{"compound": "tetragonal (P42/nmc) ZrO₂ doped with Ta on 12.5% of the cation sites and charge-compensating vacancies on 3.12% of the cation sites", "system": "σ = 0, single SQS configuration, Zr₂₇Ta₄O₆₄", "method": "DFT (LDA)", "remark": "the same calculation in r2SCAN+rVV10 missed its lab check; the tetragonal cell is distorted, and is tetragonal only on average", "mean static permittivity (at fixed strain)": 37.2, "lowest principal static permittivity (at fixed strain)": 25.0, "middle principal static permittivity (at fixed strain)": 41.6, "highest principal static permittivity (at fixed strain)": 44.9}
{"compound": "rutile TiO₂ with 2 Ti replaced by Ce in a supercell of 8 formula units", "system": "one quasi-random cell, stress-free, space group P1, the ideal rutile cell's axes a ≤ b, single domain at 0 K and fixed strain", "method": "DFT (LDA)", "remark": "the same calculation in r2SCAN+rVV10 missed its lab check; the rutile cell is partly reconstructed; the cell is polar, so this may be a frozen ferroelectric's response; undoped rutile TiO2 comes out much too soft", "mean static permittivity": 61.1, "static permittivity along a": 67.2, "static permittivity along b": 57.6, "static permittivity along c": 58.6}
{"compound": "La-substituted m-phase Hf₀.₅Zr₀.₅O₂ (P21/c) with a La cation fraction of 12.5% and a compensating O-vacancy fraction of 3.12%", "system": "lattice-matched to the polar phase's (001) plane under +2% biaxial strain, own minimum-energy orientation, cation disorder from a single Hf₁₄Zr₁₄La₄O₆₂ SQS", "method": "DFT-PBEsol", "remark": "not checked against measurements", "mean static permittivity (at fixed strain)": 20.6, "static permittivity normal to the film (at fixed strain, with its long axis in the film's plane and its twofold axis in the film's plane)": 23.0, "mean optical permittivity": 5.03, "lowest principal static permittivity (at fixed strain)": 17.9, "middle principal static permittivity (at fixed strain)": 20.9, "highest principal static permittivity (at fixed strain)": 23.0}
{"compound": "Ca-substituted m-phase HfO₂ (P21/c) with a Ca cation fraction of 6.25% and a compensating O-vacancy fraction of 3.12%", "system": "lattice-matched to the polar phase's (001) plane under 0% biaxial strain, own minimum-energy orientation, cation disorder from a single Hf₃₀Ca₂O₆₂ SQS", "method": "DFT (LDA)", "remark": "not checked against measurements", "mean static permittivity (at fixed strain)": 16.9, "static permittivity normal to the film (at fixed strain, with its long axis along the film's normal and its twofold axis in the film's plane)": 14.5, "mean optical permittivity": 4.87, "lowest principal static permittivity (at fixed strain)": 14.3, "middle principal static permittivity (at fixed strain)": 18.0, "highest principal static permittivity (at fixed strain)": 18.3}
{"compound": "polar orthorhombic ZrO₂ with both Sn substitution (6.25% of cation sites) and uncompensated O-site vacancies (1.56% of O sites)", "system": "σ = 0, single SQS configuration, Zr₃₀Sn₂O₆₃", "method": "DFT-HSE06", "remark": "not checked against measurements", "mean static permittivity (at fixed strain)": 25.5, "mean optical permittivity": 4.75, "static permittivity along the long axis a (at fixed strain)": 21.2, "static permittivity along b (at fixed strain)": 26.9, "static permittivity along the polar axis c (at fixed strain)": 28.3}
{"compound": "polar o-Hf₀.₅Zr₀.₅O₂ with 6.25% of the cations replaced by La and 1.56% of the O sites left vacant as compensation", "system": "(111) growth plane, -1% biaxial strain, disorder represented by a single quasi-random Hf₁₅Zr₁₅La₂O₆₃ supercell", "method": "DFT-r2SCAN", "remark": "not checked against measurements", "mean static permittivity (at fixed strain)": 24.2, "static permittivity normal to the film (at fixed strain)": 25.6, "mean optical permittivity": 4.84, "static permittivity along the long axis a (at fixed strain)": 21.9, "static permittivity along b (at fixed strain)": 25.0, "static permittivity along the polar axis c (at fixed strain)": 25.7}
{"compound": "polar orthorhombic (Pca21) ZrO2 with Mg on 3.12% of the cation sites and compensating vacancies on 1.56% of the O sites", "system": "(111) film at +1% biaxial strain, one quasi-random Zr31MgO63 cell", "method": "DFT-r2SCAN", "remark": "not checked against measurements", "mean static permittivity (at fixed strain)": 27.0, "static permittivity normal to the film (at fixed strain)": 26.5, "mean optical permittivity": 4.95, "static permittivity along the long axis a (at fixed strain)": 22.0, "static permittivity along b (at fixed strain)": 29.0, "static permittivity along the polar axis c (at fixed strain)": 29.9}
{"compound": "Hf₀.₅Zr₀.₅O₂:Ti (Pca2₁, Ti on 6.25% of cation sites)", "system": "(111) growth plane, +1% biaxial strain, disorder represented by a single quasi-random Hf₁₅Zr₁₅Ti₂O₆₄ supercell", "method": "r2SCAN+rVV10", "remark": "not checked against measurements", "mean static permittivity (at fixed strain)": 26.5, "static permittivity normal to the film (at fixed strain)": 25.3, "mean optical permittivity": 5.00, "static permittivity along the long axis a (at fixed strain)": 22.2, "static permittivity along b (at fixed strain)": 28.7, "static permittivity along the polar axis c (at fixed strain)": 28.6}
{"compound": "perovskite BaZrO3", "system": "(111) film at 0% biaxial strain, space group C2/m, pseudocubic axes a ≤ b ≤ c, single domain at 0 K and fixed strain", "method": "r2SCAN+rVV10 with PBEsol's Born charges and ε∞", "remark": "not checked against measurements; its symmetry isn't settled", "mean static permittivity": 48.7, "static permittivity normal to the film": 48.4, "static permittivity along a": 49.1, "static permittivity along b": 49.1, "static permittivity along c": 47.9}
{"compound": "Si-doped t-HfO₂ (P42/nmc, 6.25% Si on cation sites)", "system": "lattice-matched to the polar phase's (111) plane under +3% biaxial strain, own minimum-energy orientation, cation disorder from a single Hf₃₀Si₂O₆₄ SQS", "method": "DFT-r2SCAN", "remark": "the same calculation in r2SCAN+rVV10 missed its lab check; the tetragonal cell is distorted, and is tetragonal only on average", "mean static permittivity (at fixed strain)": 26.6, "static permittivity normal to the film (at fixed strain, with its fourfold axis at about 55° to the film's normal)": 22.5, "lowest principal static permittivity (at fixed strain)": 19.9, "middle principal static permittivity (at fixed strain)": 25.3, "highest principal static permittivity (at fixed strain)": 34.7}
{"compound": "cell of 16 MgO formula units in the NaCl structure with 4 Be substituting for Mg", "system": "one quasi-random cell, (111) film at -2% biaxial strain, space group P1, pseudocubic axes a ≤ b ≤ c, single domain at 0 K and fixed strain", "method": "r2SCAN+rVV10 with PBEsol's Born charges and ε∞", "remark": "this method missed its lab check; for one orientation of the dopants; r2SCAN+rVV10 misses the rise in permittivity seen in real (Be,Mg)O films", "mean static permittivity": 9.46, "static permittivity normal to the film": 9.92, "static permittivity along a": 9.44, "static permittivity along b": 8.89, "static permittivity along c": 10.1}
{"compound": "tetragonal (P42/nmc) Hf0.5Zr0.5O2 with Gd on 12.5% of the cation sites, Ge on 6.25% of the cation sites and compensating vacancies on 3.12% of the O sites", "system": "stress-free, one quasi-random Hf13Zr13Gd4Ge2O62 cell", "method": "DFT (LDA)", "remark": "the same calculation in r2SCAN+rVV10 missed its lab check", "mean static permittivity (at fixed strain)": 32.1, "lowest principal static permittivity (at fixed strain)": 28.6, "middle principal static permittivity (at fixed strain)": 31.9, "highest principal static permittivity (at fixed strain)": 35.8}
{"compound": "HfO₂, tetragonal, S.G. P42/nmc, cation sites 6.25% Lu and 6.25% Ta", "system": "σ = 0, single SQS configuration, Hf₂₈Lu₂Ta₂O₆₄", "method": "DFT (LDA)", "remark": "the same calculation in r2SCAN+rVV10 missed its lab check; functionals disagree widely", "mean static permittivity (at fixed strain)": 55.0, "lowest principal static permittivity (at fixed strain)": 20.6, "middle principal static permittivity (at fixed strain)": 67.0, "highest principal static permittivity (at fixed strain)": 77.5}
{"compound": "monoclinic (P21/c) Hf0.5Zr0.5O2 with In on 12.5% of the cation sites and compensating vacancies on 3.12% of the O sites", "system": "stress-free, one quasi-random Hf14Zr14In4O62 cell", "method": "DFT-r2SCAN", "mean static permittivity (at fixed strain)": 18.0, "lowest principal static permittivity (at fixed strain)": 15.5, "middle principal static permittivity (at fixed strain)": 18.4, "highest principal static permittivity (at fixed strain)": 20.2}
{"compound": "polar o-Hf₀.₅Zr₀.₅O₂ with 12.5% of the cations replaced by Sc and 3.12% of the O sites left vacant as compensation", "system": "σ = 0, single SQS configuration, Hf₁₄Zr₁₄Sc₄O₆₂", "method": "DFT-r2SCAN", "mean static permittivity (at fixed strain)": 27.1, "static permittivity along the long axis a (at fixed strain)": 20.5, "static permittivity along b (at fixed strain)": 25.5, "static permittivity along the polar axis c (at fixed strain)": 35.4}
{"compound": "Dy-substituted m-phase HfO₂ (P21/c) with a Dy cation fraction of 12.5% and a compensating O-vacancy fraction of 3.12%", "system": "σ = 0, single SQS configuration, Hf₂₈Dy₄O₆₂", "method": "DFT-HSE06", "mean static permittivity (at fixed strain)": 16.9, "lowest principal static permittivity (at fixed strain)": 14.8, "middle principal static permittivity (at fixed strain)": 17.2, "highest principal static permittivity (at fixed strain)": 18.7}